formula & symmetry & method & enthalpy of formation [eV/atom] & measured \\
\hline
tetragonal NiCu2Zn & P4/mmm & r2SCAN & -0.12 & - \\
L21 PrAg2In & - & r2SCAN & -0.41 & - \\
orthorhombic Ca2SnSe4 & Cmmm & r2SCAN+rVV10 & -1.47 & - \\
hexagonal TiNiGa & P-62m & PBEsol & -0.59 & - \\
Ti4GaC2 & P63/mmc & r2SCAN+rVV10 & -0.81 & - \\
half-Heusler TiPdSn & - & r2SCAN & -0.63 & - \\
tetragonal Ta4W3 & I4/mmm & r2SCAN & -0.07 & - \\
orthorhombic La2(CN2)NCl & Cmmm & r2SCAN+rVV10 & -1.64 & - \\
orthorhombic CsGdCoO3 & Cmcm & r2SCAN+U & -2.32 & - \\
tetragonal HfZrN2 & P4/mmm & r2SCAN & -1.93 & - \\
monoclinic Zn(N3)2 & P2_1/c & HSE06+D3 & 0.44 & Zn(N3)2 (phase not stated): formation enthalpy = 52 kcal/mol, or 0.322 eV/atom (298.15 K) \\
tetragonal Ca5Sn3O & I4/mcm & r2SCAN & -1.25 & - \\